| formula | symmetry | system | method | remark | result |
|---|---|---|---|---|---|
| diamond cubic Si | Fd-3m | Rh on Si's site, neutral, 1 unpaired electron, 1e20 defects/cm³ | r²SCAN + T-matrix and Boltzmann transport | this method missed its lab check; leaves out scattering by the defect's spin or reorientation; rough, as its electronic state depends on the k-points | mean phonon-defect scattering rate from the mass change alone (1 THz) 0.22 ns⁻¹; mean phonon-defect scattering rate from the mass change alone (1.5 THz) 1.4 ns⁻¹; mean phonon-defect scattering rate from the mass change alone (2 THz) 7.0 ns⁻¹; mean phonon-defect scattering rate from the mass change alone (3 THz) 210 ns⁻¹; mean phonon-defect scattering rate from the mass change alone (4 THz) 93 ns⁻¹; mean phonon-defect scattering rate from the mass change alone (6 THz) 55 ns⁻¹ |
| gaseous HNMe2 | - | name: dimethylamine | binary-encounter-Bethe (BEB) theory on G0W0 levels//ωB97X-D3(BJ) | not checked against measurements | total electron-impact ionization cross section at 70 eV 8.84 Å²; total electron-impact ionization cross section at 100 eV 8.63 Å²; total electron-impact ionization cross section at 200 eV 6.86 Å²; total electron-impact ionization cross section at 500 eV 4.03 Å²; total electron-impact ionization cross section at 1000 eV 2.44 Å² |
| amorphous In2O3 | - | O atom (bonded to 3 In at 2.00 to 2.22 Å), pristine, quenched model 7 | r²SCAN | such values missed their lab check; a learned potential made the glass; the sign means little, as η is near 1 | quadrupole coupling C_Q of ¹⁷O 5.05 MHz; field-gradient asymmetry η 0.90 |
| gaseous NbF4(OtBu) | - | name: (tert-butoxo)tetrafluoroniobium | ωB97M-V without VV10//ωB97X-D3(BJ) | not checked against measurements | mean static electronic polarizability 14.2 Å³ |
| non-crystalline Ta2O5 carrying 4.7 OH per nm² of surface | - | surface O atom (bonded to 2 Ta; 1.9 Å below the adsorbate-free surface's top heavy atom) beside the adsorbed product of the step O-H* + TaCl5 → O-TaCl4* + HCl, coverage = 0.79/nm2 | r²SCAN on r²SCAN+rVV10 geometries | one small patch, and a learned potential made the glass; the surface is metastable, as it has a lower form; the product may have lower forms | Bader charge of O (ground state) -1.15 e; Bader charge of O (with the core hole, counting its charge) -0.72 e |
| the reaction BHBr2* → BBr2* + H* on Mo(111) | - | - | RPBE//rev-vdW-DF2 | not checked against measurements | reaction energy (each species adsorbed separately) 0.37 eV |
| Ga DB backed by three As atoms near the In0.5Ga0.5As(110)/Al2O3 interface | - | 1.2 Å into the In0.5Ga0.5As from interface 1, the upper (110) face of In0.5Ga0.5As against Al2O3, total charge 0, reaction: Ga-H + H2O → Ga-OH + H2 | r²SCAN+rVV10 + transition-state theory with a kT/h prefactor | one path at one site in one model; the products have a lower arrangement; not checked against measurements | log10 of the zero-point-corrected reverse rate per second (at 125 °C) 2.1; log10 of the zero-point-corrected reverse rate per second (at 400 °C) 6.7 |
| surface reaction SiH3CH3_ad → SiH2CH3_ad + H_ad on Si-terminated CoSi2(111) in the presence of 9.9 coadsorbed Cl per nm² | - | slab area 1.12 × 10⁻¹⁴ cm² per cell | harmonic transition-state theory on r²SCAN+rVV10//rev-vdW-DF2 | the same calculation in rev-vdW-DF2 missed its lab check on clean surfaces' barriers; the surface itself rearranges; the layer has a lower arrangement that the search missed; the layer rearranges into a higher form than its reference, and a lower one may exist; may include a further rebuilding of the surface | log10 of the forward rate constant in s⁻¹ (200 °C) -13.3; log10 of the forward rate constant in s⁻¹ (300 °C) -9.1; log10 of the forward rate constant in s⁻¹ (400 °C) -6.2 |
| hexagonal titanium diboride | P6/mmm, #191 | dissolved V, element-rich limits at μi = μi(pure element) or where a vacancy formation energy reaches zero, other compounds neglected | r²SCAN | this method missed its lab check; may not be converged with the cell's size; this route is in doubt | equilibrium activation energy of diffusion by Ti vacancies, from its most stable site (Ti-rich) 10.93 eV; equilibrium activation energy of diffusion by Ti vacancies, from its most stable site (B-rich) 7.57 eV |
| bulk ZnSe (F-43m) in which I substitutes for 6.25% of the Se (N_I = 1.4×10²¹ cm⁻³) | - | periodically doped with neutral impurities, r2SCAN cell parameters from before doping, excluding SOC | TASK on r²SCAN geometries | not checked against measurements | shift of the valence band edge on doping (aligned at the host's cores) -0.080 eV; spectral weight kept by the valence band edge 96 %; share of the valence band edge on I 3.0 %; shift of the conduction band edge on doping (aligned at the host's cores) -0.100 eV; spectral weight kept by the conduction band edge 94 %; share of the conduction band edge on I 1.4 % |
| amorphous gallium zinc oxide with an atomic Ga:Zn ratio of 1:5 | - | O atom (neighbours Zn at 1.95 Å (which has 4 O), Zn at 2.02 Å (4 O), Zn at 2.02 Å (4 O), Zn at 2.07 Å (4 O)), pristine structure from quench run 1, 1 eV line broadening, absolute energy scale set by the measured peak of ZnO | r²SCAN with half a core hole | such values missed their lab check; a learned potential made the glass | onset of the O K-edge absorption (where the cross-section reaches 0.25 Mb) 531.95 eV; centroid of the O K-edge absorption (over 528 to 548 eV) 538.73 eV; peak energy of the O K-edge absorption (1st of 2 peaks) 537.4 eV; peak energy of the O K-edge absorption (2nd of 2 peaks) 543.7 eV |
| reaction Ru(chd)(CO)3* → Ru(CO)3* + chd* on Al-terminated RuAl(100) precovered with 6.2 CH3 per nm² | - | 1.61 nm² cell, chd: 1,3-cyclohexadiene | optB88-vdW//rev-vdW-DF2 | the same calculation in rev-vdW-DF2 missed its lab check on clean surfaces' barriers; the clean surface's value is doubtful; DFT didn't follow the whole path; it binds differently on the clean surface | energy of the transition state less that on the clean surface, both relative to the gas 0.68 eV |